crystal  symmetry  system  functional  result
AcB₆  P6/mmm, no. 191  -  DFT-r2SCAN  plasma energy (minimum over polarisation directions) 2.36 eV; solar absorptance of a flat surface 61 %; localised surface plasmon Q factor (−ε1/ε2) for 555 nm light 0.00; power reflection coefficient at 555 nm 14 %; luminous transmittance in daylight (10 nm film) 86 %; reflectance difference between polarizations at 555 nm 4 points
MgNb₂Si₂  P4/mbm, no. 127  wavelength: 633, thickness: 10  DFT-PBEsol  plasma energy (minimum over polarisation directions) 2.75 eV; middle principal plasma frequency normalised by the highest 0.60; power reflection coefficient at 633 nm 46 %; localised surface plasmon Q factor (−ε1/ε2) for 633 nm light 0.00; L* 76; a* -4
SrBi  Pm-3m  wavelength: 633, thickness: 10  DFT-r2SCAN  plasma energy (minimum over polarisation directions) 6.15 eV; energy Epl of the lowest-lying plasmon 10.55 eV; transparency bandwidth above the lowest plasmon energy 0.06 eV; power reflection coefficient at 633 nm 62 %; localised surface plasmon Q factor (−ε1/ε2) for 633 nm light 1.37; L* 71
AgBaO₂  P4/mmm, no. 123  -  r2SCAN+rVV10  plasma energy (minimum over polarisation directions) 0.43 eV; solar absorptance of a flat surface 55 %; localised surface plasmon Q factor (−ε1/ε2) for 633 nm light 0.00; power reflection coefficient at 633 nm 43 %
CdTaS2  P63/mmc  -  r2SCAN+rVV10  plasma energy (minimum over polarisation directions) 2.90 eV; solar absorptance of a flat surface 55 %; localised surface plasmon Q factor (−ε1/ε2) for 633 nm light 0.00; power reflection coefficient at 633 nm 21 %; luminous transmittance in daylight (10 nm film) 61 %; reflectance difference between polarizations at 633 nm 5 points
Li₂BaBi₂  P4/nmm, no. 129  wavelength: 633, thickness: 10  DFT-r2SCAN  plasma energy (minimum over polarisation directions) 0.82 eV; transparency bandwidth above the lowest plasmon energy 0.00 eV; power reflection coefficient at 633 nm 27 %; localised surface plasmon Q factor (−ε1/ε2) for 633 nm light 0.00; L* 54; a* 8
RbAuC₄  P6/mmm, no. 191  -  r2SCAN+rVV10  plasma energy (minimum over polarisation directions) 0.45 eV; solar absorptance of a flat surface 65 %; localised surface plasmon Q factor (−ε1/ε2) for 1064 nm light 3.85; power reflection coefficient at 1064 nm 62 %; luminous transmittance in daylight (10 nm film) 66 %; reflectance difference between polarizations at 1064 nm 81 points
TlBa2TeO6  Fm-3m  wavelength: 633, thickness: 200  DFT-PBEsol  plasma energy (minimum over polarisation directions) 3.31 eV; transparency bandwidth above the lowest plasmon energy 0.01 eV; power reflection coefficient at 633 nm 6 %; localised surface plasmon Q factor (−ε1/ε2) for 633 nm light 0.00; L* 32; a* -1
Pt₄Al₅Si₃  I4̄2m, no. 121  -  DFT-r2SCAN  plasma energy (minimum over polarisation directions) 5.89 eV; solar absorptance of a flat surface 26 %; localised surface plasmon Q factor (−ε1/ε2) for 532 nm light 1.25; power reflection coefficient at 532 nm 57 %; luminous transmittance in daylight (10 nm film) 71 %; reflectance difference between polarizations at 532 nm 2 points
LuInTe  P4/nmm, no. 129  -  r2SCAN+rVV10  plasma energy (minimum over polarisation directions) 3.56 eV
MgPtGa  F4̄3m, no. 216  wavelength: 633, thickness: 10  DFT-PBEsol  plasma energy (minimum over polarisation directions) 7.21 eV; power reflection coefficient at 633 nm 83 %; localised surface plasmon Q factor (−ε1/ε2) for 633 nm light 2.13; L* 89; a* 1; b* (yellowness/blueness) 13
AcTeSe  P4/nmm, no. 129  -  r2SCAN+rVV10  plasma energy (minimum over polarisation directions) 0.79 eV; solar absorptance of a flat surface 47 %; localised surface plasmon Q factor (−ε1/ε2) for 1064 nm light 6.57; power reflection coefficient at 1064 nm 71 %; luminous transmittance in daylight (10 nm film) 90 %; reflectance difference between polarizations at 1064 nm 72 points
AuZnAl  F4̄3m, no. 216  -  DFT-r2SCAN  plasma energy (minimum over polarisation directions) 8.78 eV; solar absorptance of a flat surface 16 %; localised surface plasmon Q factor (−ε1/ε2) for 633 nm light 4.11; power reflection coefficient at 633 nm 90 %; luminous transmittance in daylight (10 nm film) 47 %
Li₄ZnSi₂  R3̄m, no. 166  wavelength: 633, thickness: 10  r2SCAN+rVV10  plasma energy (minimum over polarisation directions) 0.51 eV; middle principal plasma frequency normalised by the highest 1; transparency bandwidth above the lowest plasmon energy 0.00 eV; power reflection coefficient at 633 nm 32 %; localised surface plasmon Q factor (−ε1/ε2) for 633 nm light 0.00; L* 68
Li₃Sn  Fm3̄m, no. 225  -  DFT-r2SCAN  plasma energy (minimum over polarisation directions) 5.86 eV; solar absorptance of a flat surface 33 %; localised surface plasmon Q factor (−ε1/ε2) for 800 nm light 6.02; power reflection coefficient at 800 nm 91 %; luminous transmittance in daylight (10 nm film) 90 %; reflectance difference between polarizations at 800 nm 0 points
PtGaAl  F4̄3m, no. 216  wavelength: 633, thickness: 10  DFT-PBEsol  plasma energy (minimum over polarisation directions) 8.17 eV; middle principal plasma frequency normalised by the highest 1; power reflection coefficient at 633 nm 86 %; localised surface plasmon Q factor (−ε1/ε2) for 633 nm light 3.21; L* 91; a* -9
NiAs-type PtSb  -  wavelength: 633, thickness: 10  r2SCAN+rVV10  plasma energy (minimum over polarisation directions) 6.52 eV; power reflection coefficient at 633 nm 70 %; localised surface plasmon Q factor (−ε1/ε2) for 633 nm light 0.79; L* 86; a* -1; b* (yellowness/blueness) 5
PdZn2Al  F-43m  wavelength: 633, thickness: 10  DFT-PBEsol  plasma energy (minimum over polarisation directions) 7.80 eV; middle principal plasma frequency normalised by the highest 1; power reflection coefficient at 633 nm 67 %; localised surface plasmon Q factor (−ε1/ε2) for 633 nm light 0.47; L* 85; a* 0.00
ZrSCl  Pmmn, no. 59  -  DFT-r2SCAN  plasma energy (minimum over polarisation directions) 0.84 eV; solar absorptance of a flat surface 57 %; localised surface plasmon Q factor (−ε1/ε2) for 633 nm light 0.00; power reflection coefficient at 633 nm 41 %; luminous transmittance in daylight (10 nm film) 87 %
Li2Ba3Au4  I4/mmm  -  DFT-r2SCAN  plasma energy (minimum over polarisation directions) 3.59 eV; solar absorptance of a flat surface 39 %; localised surface plasmon Q factor (−ε1/ε2) for 633 nm light 1.20; power reflection coefficient at 633 nm 64 %; T_vis (10 nm film) 64 %
Au₂Al₆Si  P6̄2m, no. 189  wavelength: 633, thickness: 10  DFT-PBEsol  plasma energy (minimum over polarisation directions) 5.87 eV; power reflection coefficient at 633 nm 79 %; localised surface plasmon Q factor (−ε1/ε2) for 633 nm light 0.94; L* 90; a* 3; b* (yellowness/blueness) -2
half-Heusler MgPtSb  F4̄3m, no. 216  wavelength: 633, thickness: 10  DFT-PBEsol  plasma energy (minimum over polarisation directions) 6.11 eV; power reflection coefficient at 633 nm 32 %; localised surface plasmon Q factor (−ε1/ε2) for 633 nm light 0.19; L* 56; a* 10; b* (yellowness/blueness) -16
LiGa₃  I4/mmm, no. 139  wavelength: 250, thickness: 10  DFT-PBE  plasma energy (minimum over polarisation directions) 6.53 eV; energy Epl of the lowest-lying plasmon 13.11 eV; L* 95; spectral width of the hyperbolic region 0.00 eV
LiMgCd₂  I4/mmm, no. 139  wavelength: 250, thickness: 10  DFT-PBE  plasma energy (minimum over polarisation directions) 7.28 eV; energy Epl of the lowest-lying plasmon 8.33 eV; L* 95; spectral width of the hyperbolic region 0.00 eV
Ga₂NbS₂  R3m, no. 160  wavelength: 633, thickness: 10  DFT-r2SCAN  plasma energy (minimum over polarisation directions) 2.24 eV; power reflection coefficient at 633 nm 55 %; localised surface plasmon Q factor (−ε1/ε2) for 633 nm light 0.00; L* 80; a* 0.00; b* (yellowness/blueness) 7
Y₄NiCu₃Si₄  P6̄m2, no. 187  wavelength: 633, thickness: 10  DFT-PBEsol  plasma energy (minimum over polarisation directions) 1.68 eV; middle principal plasma frequency normalised by the highest 1; power reflection coefficient at 633 nm 56 %; localised surface plasmon Q factor (−ε1/ε2) for 633 nm light 0.51; L* 73; a* 8
SrTl₄  I4/m, no. 87  wavelength: 800, thickness: 10  DFT-PBEsol  plasma energy (minimum over polarisation directions) 5.27 eV; power reflection coefficient at 800 nm 73 %; localised surface plasmon Q factor (−ε1/ε2) for 800 nm light 0.54; L* 88; a* -2; b* (yellowness/blueness) -4
BaPtP  P-6m2  wavelength: 633, thickness: 10  DFT-PBEsol  plasma energy (minimum over polarisation directions) 1.25 eV; power reflection coefficient at 633 nm 59 %; localised surface plasmon Q factor (−ε1/ε2) for 633 nm light 0.74; L* 79; a* -4; b* (yellowness/blueness) 25
KCu8Se8  Cmmm  wavelength: 633, thickness: 10  DFT-r2SCAN  plasma energy (minimum over polarisation directions) 0.92 eV; middle principal plasma frequency normalised by the highest 0.99; transparency bandwidth above the lowest plasmon energy 0.18 eV; power reflection coefficient at 633 nm 40 %; localised surface plasmon Q factor (−ε1/ε2) for 633 nm light 0.00; L* 41
Sc₂Ru₆C  Fm3̄m, no. 225  wavelength: 633, thickness: 10  DFT-r2SCAN  plasma energy (minimum over polarisation directions) 4.86 eV; power reflection coefficient at 633 nm 56 %; localised surface plasmon Q factor (−ε1/ε2) for 633 nm light 0.04; L* 82; a* -9; b* (yellowness/blueness) 14
CsAu3  R-3m  wavelength: 633, thickness: 10  DFT-PBEsol  plasma energy (minimum over polarisation directions) 2.28 eV; middle principal plasma frequency normalised by the highest 1; power reflection coefficient at 633 nm 51 %; localised surface plasmon Q factor (−ε1/ε2) for 633 nm light 0.87; L* 77; a* -5
Ba₂PdP₃  P2₁/c, no. 14  -  r2SCAN+rVV10  plasma energy (minimum over polarisation directions) 1.03 eV; solar absorptance of a flat surface 66 %; localised surface plasmon Q factor (−ε1/ε2) for 633 nm light 0.00; power reflection coefficient at 633 nm 34 %; luminous transmittance in daylight (10 nm film) 42 %; reflectance difference between polarizations at 633 nm 21 points